Computed values

| Crystal | System | Functional | Remark | Result |
|---|---|---|---|---|
| In at the Σ17 (530)[001] symmetrical tilt grain boundary in body-centred cubic Mo | A = 0.87 nm² per solute | RPBE | the same calculation in r2SCAN missed its lab check | energy change on moving the solute from a substitutional site in bulk Mo to the most stable segregation site -0.77 eV |
| Ru at the coincidence interface of Mo(110) with Ru(0001) | most strongly compressed Mo site, area per solute 1.05 nm², surface cells matched 15:16, θ = 24.7°, ε(Ru) = 3% and 0.9% | r2SCAN | not checked against measurements; an idealized interface, with no sites tried inside the Ru | segregation energy relative to a substitutional site in bulk Mo (negative = favorable segregation) -0.38 eV |
| Ga at the coincidence interface of Mo(110) with Ti-terminated TiN(111) | one solute atom per 0.98 nm², matched at 14:13 surface cells, rotated by 0.8°, TiN strained by 0.2% and -2.7% | r2SCAN | not checked against measurements; an idealized interface, with no sites tried inside the TiN | energy change on moving the solute from a substitutional site in bulk Mo to the most stable segregation site -0.42 eV |